Simulation summary

## wurtzite GaN in P63mc, Ca on Ga's site next to Mn on Ga's site, charge -1, spin 2, about Cs symmetry, nucleus: Mn with 4 N at 1.87 to 2.04 Å, part of the defect and with the most spin
PBEsol on HSE06 geometries results
remark: transition-metal guests' couplings missed their lab check; the orbital term is left out, and may be large
A_iso(⁵⁵Mn): -81.6 MHz
axial hyperfine constant b(⁵⁵Mn) (A∥ = A_iso + 2b): 16.8 MHz